Simulation summary

[WC] La2TiVO6 in #225: density of states within about 0.2 eV of the Fermi level = 0.403 states/eV per atom, spin polarisation near the Fermi level = 24.57 %, largest spin moment on one atom = 1.232 μB
[r²SCAN] TaNbMo2Se8, 2D sheet: density of states within about 0.2 eV of the Fermi level = 0.489 states/eV per atom
[LAK] SnPbSi in C2/m: density of states within about 0.2 eV of the Fermi level = 0.332 states/eV per atom
[PBE+D4] aluminium telluride, 2D sheet: density of states within about 0.2 eV of the Fermi level = 0.261 states/eV per atom